TASK on r²SCAN geometries run on In-substituted 3C-SiC (F-43m) at a doping level of 3.0×10²¹ atoms/cm³ (6.25% of C lattice positions), periodic neutral impurities, r2SCAN lattice of the undoped host, spin-orbit coupling neglected (remark: not checked against measurements; the valence band edge is ill-defined) finished: computed mean energy of the lowest impurity band in the gap (above the valence band edge) = 1.22 eV, computed bottom of the lowest impurity band in the gap (above the valence band edge) = 0.99 eV, computed top of the lowest impurity band in the gap (above the valence band edge) = 1.74 eV, filling of the lowest impurity band in the gap = 100 %, share on In of the lowest impurity band in the gap = 31 %, share on In's neighbors of the lowest impurity band in the gap = 26 %
r2SCAN run on heavily sulfur-doped β-Ga2O3 (C2/m) with dopants occupying 5.56% of the oxygen sites (3.2×10²¹ atoms/cm³), periodic array of neutral dopants, site beside 3 Ga (1 of them tetrahedral), at the undoped r2SCAN lattice, no spin-orbit coupling (remark: not checked against measurements; the valence band edge is ill-defined) finished: computed mean energy of the lowest impurity band in the gap (above the valence band edge) = 0.27 eV, computed bottom of the lowest impurity band in the gap (above the valence band edge) = 0.07 eV, computed top of the lowest impurity band in the gap (above the valence band edge) = 0.45 eV, filling of the lowest impurity band in the gap = 100 %, share on S of the lowest impurity band in the gap = 29 %, share on S's neighbors of the lowest impurity band in the gap = 9 %